Calculated properties

Calculations on monoclinic Co₃Ni₂Si₁₀ in C2/m (-4.5% (001) biaxial strain) with DFT-LDA yield a calculated energy band gap of 0.00 eV.
With DFT (PBEsol), we obtain for CrMnP2 in Pnnm a calculated energy band gap of 0.00 eV.
Calculations on AgAlO2 in P63/mmc (+0.5% biaxial strain in the (0001) plane) with PBE+D3(BJ) yield a calculated energy band gap of 1.48 eV. When unstrained AgAlO2 (orthorhombic β, Pna21) is measured, the band gap is 2.95 eV.
With DFT (PBEsol), we obtain for HfTa2NbN4 in P-6m2 (P-6m2 order with 40% unlike pairs) a calculated energy band gap of 0.00 eV.
With PW91, we obtain for orthorhombic TiMo₂Si₆ in C222 a calculated energy band gap of 0.00 eV.
With HSE06@PBE, we obtain for monoclinic Sr₂HfZrN₄ in C2/m a calculated energy band gap of 1.26 eV.
With r2SCAN+rVV10, we obtain for Ga4N3As in P3m1 a calculated energy band gap of 0.00 eV.
Calculations on HfGeO4 in I41/a with PBE0@PBE yield a calculated energy band gap of 6.70 eV.